Q: What does r2SCAN+rVV10 give for the band of the bend of OH bonded to Si (the higher in wavenumber of 2 such; one mode per cell) at the reacting site before the step Hf-O-H* + AlMe3 → Hf-O-AlMe2* + CH4 (earlier: HfCl4 binds at O-H and loses Cl as HCl, then H2O replaces the grafted group's Cl with OH, releasing HCl (three times)) on α-cristobalite SiO2(101) with 4.9 single silanols per nm² (1.6 nm² cell) (remark: such values missed their lab check in r2SCAN+rVV10)?
A: The harm. freq. is 1088 cm-1 and the ω_harm (D in place of H) is 809 cm-1.